Crystal & Space group & Theory & Bulk modulus [GPa] \\
\hline
FeCd$_{6}$ & Cmcm & MACE-MPA-0 (machine-learned potential) & 50 \\
AgCdInS$_{3}$ & Cm & PET-OMat-S (machine-learned potential) & 51 \\